## Nb2CSb (R-3m), germanium substituting for antimony, 1 in 13
HSE06 results
DOS within ~0.4 eV of E_F: 0.519 states/eV per atom

## TiTa3Nb2C3 (P3m1), neutral tantalum-on-niobium antisite (site 1 of 2), 36-atom cell
HISS results
DOS within ~0.4 eV of E_F: 0.290 states/eV per atom

## TaRu2RhAl2 (P4mm), neutral rhodium-on-ruthenium antisite (site 2 of 4), 48-atom cell
r²SCAN+SOC results
DOS within ~0.4 eV of E_F: 0.527 states/eV per atom

## NiAs-type CoSb (P63/mmc), Bi substituting for Sb, 1 in 16
LDA results
DOS within ~0.4 eV of E_F: 0.751 states/eV per atom

## Pt12GaPbAl2 (I4/mmm)
LDA results
DOS within ~0.4 eV of E_F: 0.557 states/eV per atom

## IrSb (P63/mmc), Cu substituting for Ir, 1 in 24
r²SCAN+SOC results
DOS within ~0.4 eV of E_F: 0.469 states/eV per atom

## Zr3Ti4NiSi8 (Pm), neutral zirconium vacancy (site 2 of 3), 32-atom cell
r2SCAN results
DOS within ~0.4 eV of E_F: 0.474 states/eV per atom

## Sc5TeSe5 (P-1), neutral scandium-on-selenium antisite (site 1 of 3), 33-atom cell
PBEsol results
DOS within ~0.4 eV of E_F: 0.564 states/eV per atom

## SrPdRhGe2 (P4/nmm), neutral germanium-on-palladium antisite, 30-atom cell
PBEsol results
DOS within ~0.4 eV of E_F: 0.378 states/eV per atom

## Hf2ZrRu3Ge2Si (Amm2)
HSE06 results
DOS within ~0.4 eV of E_F: 0.313 states/eV per atom

## AuCu (Pmma), neutral gold vacancy, 32-atom cell
r²SCAN+rVV10 results
DOS within ~0.4 eV of E_F: 0.280 states/eV per atom

## cubic NbC
OFR2 results
DOS within ~0.4 eV of E_F: 0.375 states/eV per atom

## CsCl-type FeSi, iridium substituting for silicon, 1 in 16
LDA results
DOS within ~0.4 eV of E_F: 0.627 states/eV per atom

## TiMoNi2Al4 (Pmm2)
TM results
DOS within ~0.4 eV of E_F: 0.668 states/eV per atom

## CaRh3Sn2 (P6mm), neutral Sn-on-Rh antisite, 36-atom cell
PBEsol results
DOS within ~0.4 eV of E_F: 0.429 states/eV per atom

## Pt3Cu2Al10 (I4/mmm), neutral aluminum-on-platinum antisite (site 1 of 2), 30-atom cell
r²SCAN+SOC results
DOS within ~0.4 eV of E_F: 0.320 states/eV per atom

## GaB5P6 (P3m1)
HISS results
DOS within ~0.4 eV of E_F: 0.023 states/eV per atom

## CaAg2Zn2 (I4/mmm), gold substituting for silver, 1 in 10
LDA results
DOS within ~0.4 eV of E_F: 0.438 states/eV per atom

## Ba2S (P4/nmm), neutral barium vacancy (5-fold site), 24-atom cell
HSE06 results
DOS within ~0.4 eV of E_F: 0.504 states/eV per atom

## Ca2CuO3 (Immm), bromine substituting for oxygen (next to 1 Cu), 1 in 15
r2SCAN results
DOS within ~0.4 eV of E_F: 0.176 states/eV per atom

## MnFeGa (I4mm)
BEEF-vdW results
remark: doubtful
DOS within ~0.4 eV of E_F: 0.866 states/eV per atom
spin polarisation near the Fermi level: 15.05 %
maximum atom-resolved spin moment: 1.083 μB

## In7AsSb6 (R3m), neutral Sb vacancy (site 4 of 6), 42-atom cell
HISS results
DOS within ~0.4 eV of E_F: 0.081 states/eV per atom

## Ni2Ge (P-62m)
optB88-vdW results
DOS within ~0.4 eV of E_F: 0.469 states/eV per atom

## BaCa2Mg9 (R-3m), titanium substituting for calcium, 25% Ti
LDA results
DOS within ~0.4 eV of E_F: 0.732 states/eV per atom
spin polarisation near the Fermi level: 10.85 %
total spin moment m_s of the cell: 2.658 μB
maximum atom-resolved spin moment: 1.922 μB